Computed values

- Ba2Mn2ZnAs2Te2 in P-4m2: HSE06 theoretical bandgap 1.23 eV
- Nb2TiO6 in No. 150: r2SCAN ρ 5.42 g cm⁻³, E_compound − E_competing phases 49 meV atom⁻¹, cohesive energy Ec 6.77 eV per atom, total density of states (TDOS) at EF 0.40 per eV per atom